{"formula": "Al2Ba3GeSi", "sg": "No. 44", "xc": "r2SCAN meta-GGA", "cell volume per atom [A^3/atom]": 31.9}